Relaxed structures from a DFT study of gaseous Mg(OH)(Me-amd); name: (N,N'-dimethylacetamidinato)(hydroxo)magnesium

They can include metastable forms and fragments. An ion may have rearranged or come apart. Learned potentials proposed many of the starting structures.

The neutral form of Mg(OH)(Me-amd) (4 C, 10 H, 1 Mg, 2 N and 1 O atoms, singlet), relaxed in ωB97X-D3(BJ):
18
pbc="F F F"
Mg 1.631 -1.246 -0.402
O 3.014 -2.318 -0.709
H 3.768 -2.842 -0.948
C 0.385 1.474 -1.919
N 0.564 0.385 -0.985
C -0.25 0.196 0.052
C -1.431 1.079 0.368
N 0.056 -0.854 0.815
C -0.734 -1.188 1.978
H 1.172 1.419 -2.685
H -0.585 1.433 -2.448
H 0.467 2.469 -1.442
H -2.354 0.48 0.363
H -1.542 1.904 -0.344
H -1.323 1.496 1.381
H -1.789 -1.412 1.731
H -0.314 -2.087 2.452
H -0.736 -0.387 2.741

The cation of Mg(OH)(Me-amd) (4 C, 10 H, 1 Mg, 2 N and 1 O atoms, charge +1, doublet), relaxed in ωB97X-D3(BJ):
18
pbc="F F F"
Mg 1.411 -1.602 -0.45
O 2.551 -2.864 -0.811
H 3.168 -3.56 -1.008
C 0.496 0.013 2.392
N 0.513 -0.318 0.985
C -0.262 0.309 0.092
C -1.231 1.411 0.379
N -0.051 -0.217 -1.124
C -0.765 0.257 -2.286
H 1.142 -0.684 2.938
H 0.87 1.041 2.542
H -0.529 -0.038 2.796
H -1.132 2.212 -0.367
H -1.084 1.838 1.378
H -2.261 1.023 0.315
H -0.437 1.284 -2.53
H -0.549 -0.394 -3.141
H -1.851 0.288 -2.102

The neutral form of Mg(Me-amd) (4 C, 9 H, 1 Mg and 2 N atoms, doublet), relaxed in ωB97X-D3(BJ):
16
pbc="F F F"
Mg -2.633 -0.38 0.169
C 0.05 -2.182 1.141
N -0.752 -1.121 0.576
C -0.214 -0.041 0.018
C 1.272 0.201 -0.092
N -1.096 0.84 -0.452
C -0.667 2.065 -1.085
H 0.688 -1.844 1.979
H 0.705 -2.673 0.397
H -0.62 -2.959 1.54
H 1.553 0.323 -1.149
H 1.864 -0.615 0.338
H 1.535 1.139 0.422
H -0.059 1.891 -1.993
H -0.075 2.714 -0.413
H -1.552 2.64 -1.394

The cation of Mg(Me-amd) (4 C, 9 H, 1 Mg and 2 N atoms, charge +1, singlet), relaxed in ωB97X-D3(BJ):
16
pbc="F F F"
Mg -2.48 -0.36 0.167
C 0.051 -2.206 1.151
N -0.749 -1.132 0.584
C -0.214 -0.041 0.019
C 1.263 0.201 -0.092
N -1.101 0.85 -0.453
C -0.683 2.085 -1.095
H 0.681 -1.856 1.984
H 0.696 -2.684 0.395
H -0.621 -2.978 1.547
H 1.536 0.314 -1.152
H 1.854 -0.61 0.345
H 1.52 1.144 0.413
H -0.08 1.897 -1.998
H -0.1 2.726 -0.414
H -1.573 2.65 -1.401

The anion of Mg(Me-amd) (4 C, 9 H, 1 Mg and 2 N atoms, charge -1, singlet), relaxed in ωB97X-D3(BJ):
16
pbc="F F F"
Mg -2.788 -0.411 0.178
C 0.062 -2.173 1.134
N -0.738 -1.118 0.573
C -0.209 -0.04 0.018
C 1.286 0.208 -0.091
N -1.086 0.836 -0.45
C -0.663 2.056 -1.081
H 0.704 -1.848 1.979
H 0.724 -2.674 0.396
H -0.612 -2.95 1.531
H 1.571 0.327 -1.149
H 1.881 -0.606 0.342
H 1.55 1.147 0.421
H -0.054 1.898 -1.996
H -0.072 2.721 -0.415
H -1.556 2.626 -1.388
